DFT results

Formula  Space group  Case  Method  Result
trigonal Al3As2Bi  P3m1  in the Al3As2Sb lattice  HSE06  calculated electronic band gap 0.72 eV
monoclinic PtCl3I  C2/m  -  r2SCAN+D3(BJ)  heat of formation -0.61 eV per atom